DFT results

Within optB86b-vdW on r2SCAN geometries, lithium diffusion via vacancies in MoC (molybdenum monocarbide) (P-6m2, #187) (substitutional on the Mo site, paired with a Mo vacancy, chemical potentials limited by the elemental phases or spontaneous vacancy formation, competing compounds neglected) (remark: the same calculation in r2SCAN missed its lab check; diffusion in real samples may be far faster) is found to have a Q with thermal equilibrium vacancies (Mo-rich limit) of 8.23 eV and a Q with thermal equilibrium vacancies (C-rich limit) of 7.78 eV.
A Co atom (in C5H5Co; bonded to 5 C, and to 3 Pt of the surface) of the adsorbed product of the step Co(C5H5)(CO)* → Co(C5H5)* + CO* (earlier: CoCp(CO)2 dissociates at its bond to CO) on clean Pt(111) (adsorbed at an areal density of 0.94/nm²) was studied in RPBE ΔSCF on r2SCAN+rVV10 geometries (remark: not checked against measurements; the program warned about the relaxation's electronic state; the product may have lower forms; less sure for a transition metal in a compound), where its core-level Co 2p3/2 binding-energy shift (relative to Co bonded to 7 C in gaseous CoCp(CO)2, after adding the adsorbate-free surface's work function) equals -2.41 eV.
Within LAK on r2SCAN geometries, an In atom (bonded to 6 O; 3.56 Å from the defect) at an O vacancy holding one H (charge -1; as H on metal; the missing O was bonded to 1 In and 3 Ga; nearest metals In at 1.5 Å, Ga at 1.7 Å, Ga at 2.1 Å, Ga at 2.7 Å and Ga at 3.0 Å) in amorphous In-Ga oxide (In:Ga = 1:1) (remark: such values missed their lab check, which had only other elements; a learned potential made the glass; metals trap two of the electrons, and in HSE06 such forms are almost never as stable as charge +1; includes a lasting rearrangement of the glass) is found to have an indium-115 quadrupolar coupling C_Q of 170 MHz.
CH3C(CH3)CH3 adsorbed on Si-terminated tetragonal WSi2(112) precovered with 7.2 N per nm² (1.24 nm² cell) was studied in optB88-vdW//rev-vdW-DF2 (remark: the same calculation in rev-vdW-DF2 missed its lab check on clean surfaces; the surface itself rearranges), where its formation energy referenced to gas-phase CH4 and H2 equals 1.10 eV and its adsorption energy penalty vs. the clean surface (positive = weaker binding) equals -0.05 eV.
Interstitial Ar in wurtzite InN (P63mc) was studied in r2SCAN with HSE06 band edges (remark: a lower state may be missing; this method missed its lab check), where its sole stable charge state equals 0.00 e.
Within r2SCAN molecular dynamics, the recoil ejection of Hf from the surface of hydroxylated monoclinic HfO2(-111) surface (terminal OH 2.3 nm⁻², bridging OH 2.3 nm⁻²) after OH-to-F substitution of 4.6 nm⁻² (out-of-plane outward kick to Hf, recoil energy 22.85 eV, surface bonds 5 Hf-O and 2 Hf-F, 1.19 Å below the highest atom, 1.31 nm² cell, T 0 K, one MD run) is found to have a potential energy change at 10.35 fs of 1.79 eV, a potential energy change at 22.14 fs of 4.90 eV, a potential energy change at 35.44 fs of 7.53 eV, a potential energy change at 48.32 fs of 10.34 eV, a potential energy change at 67.9 fs of 12.37 eV and a potential energy change at 95.57 fs of 12.62 eV.
Within harmonic transition-state theory on rev-vdW-DF2, the dissociation of Al(CH3)3* into Al(CH3)2* and CH3* on the Rh(211) surface precovered with CH3 at 7.5 nm⁻² (periodic surface cell of 1.07 square nanometres) (remark: this method missed its lab check on clean surfaces' barriers; an adsorbed state may be short-lived; it may split as it lands; the layer rearranges into a higher form than its reference, and a lower one may exist; may be too fast, as any rise to the separated fragments isn't counted) is found to have a log10(k_1/s⁻¹), forward step, T = 200 °C of -1.0, a log10(k_1/s⁻¹), forward step, T = 300 °C of 0.8 and a log10(k_1/s⁻¹), forward step, T = 400 °C of 2.1.
Within r²SCAN, Fe on Al's site next to a vacancy of Al in θ-Al2O3 (C2/m) (in the lowest form on its migration path) (remark: a rival form or path lies close; not checked against measurements) is found to have a relaxation volume for q = -3, E_F at the VBM of 6.0 Å³ and a relaxation volume in charge state -3 with the Fermi level at the conduction band minimum of -15.6 Å³.